compound & space group & system & method & density of electronic states g(E) within roughly 0.4 eV on either side of the Fermi level [states/eV per atom] \\
\hline
Cu2SrO3 & Cmmm & indium dopant on a strontium site, 1 in 6 & r2SCAN & 0.310 \\
BiAg3Se4 & Pmn2_1 & - & LDA & 0.571 \\
Ga2PdPtZr2 & P-6m2 & neutral antisite platinum on the zirconium sublattice, 36-atom cell & SG4 & 0.605 \\
AgPd3La2P4 & C222 & copper dopant on a palladium site (4-fold site), 1 in 9 & vdW-DF2 & 0.401 \\